Computed values

r2SCAN+rVV10 run on bare Re(0001) surface, reaction SiH2Cl2 → SiH2Cl* + Cl* (dissociative adsorption), A = 1.05 nm² per surface cell finished: Si-Cl distance at the transition state (a bond that the reaction breaks) = 2.81 Å, lower bound on the transition state's imaginary frequency = 190 cm-1
r2SCAN+rVV10 run on Si(110) with one F bonded to every outermost Si atom, etch step (*Si)SiF3 + Cl(g) → *Si• + SiClF3(g) (Cl• breaking the last Si-Si back bond; once the site has reacted with 2 F2), surface area of 1.25 nm² per cell finished: Si-Cl distance at the transition state (a bond that the reaction forms) = 2.74 Å, Si-Si distance at the transition state (a bond that the reaction breaks) = 2.41 Å, lower bound on the transition state's imaginary frequency = 225 cm-1